Calculations on an unsupported 6-cation-layer ZrO2 (001) slab cleaved from the tetragonal P42/nmc phase (indexed on a 3.6 × 3.6 × 5.2 Å cell, with 1 × (O replaced by NH) on each face per 26 Å² cell) with r²SCAN on r²SCAN+rVV10 geometries (remark: not checked against measurements) yield a specific surface energy (mean of both faces, relative to the crystal and free NH3 and H2O at 0 K) of 2.1 J m⁻², an energy above the monoclinic bulk (space group P21/c), with NH3 and H2O referenced to the free molecules at 0 K of 638.9 meV per cation, a total energy of the corresponding bulk phase relative to the bulk m-phase (P21/c) of 79.8 meV per cation and a reaction energy ΔE per replacement of O with NH on the pristine film, consuming NH3 and releasing H2O (negative if favourable) of 1.121 eV.

With one-shot HSE06 on r²SCAN+rVV10 orbitals and geometries, we obtain for an unsupported 6-cation-layer HfO2 (001) slab cleaved from the tetragonal P42/nmc phase (indexed on a 3.6 × 3.6 × 5.2 Å cell, with 2 NH3 taken up on each face per 25 Å² cell) (remark: not checked against measurements; it may have no barrier to the lower form; only metastable) a specific surface energy (mean of both faces, relative to the crystal and free NH3 at 0 K) of 0.7 J m⁻², a total energy referenced to the bulk monoclinic (P21/c) crystal and isolated NH3 molecules at T = 0 K of 331.1 meV per cation and an average adsorption energy E_ads per NH3 molecule, referenced to the clean slab (negative if favourable) of -0.530 eV.

Calculations on a free-standing (111) film of 6 cation layers cut from polar orthorhombic (Pca21) Hf0.5Zr0.5O2 (polar axis c, Hf and Zr in alternate planes, 1×2 cell, with 2 × (OH⁻ added on the positive face and H⁺ added on the negative face) per 91 Å² cell) with r²SCAN+rVV10 (remark: not checked against measurements) yield a specific surface energy (mean of both faces, relative to the crystal and free H2O at 0 K) of 1.2 J m⁻², a total energy referenced to the bulk monoclinic (P21/c) crystal and isolated H2O molecules at T = 0 K of 327.9 meV per cation, a total energy of the corresponding bulk phase relative to the bulk m-phase (P21/c) of 38.7 meV per cation and a reaction energy relative to the bare film per pair of charges added to the surfaces, with uptake of H2O (negative if favorable) of -2.659 eV.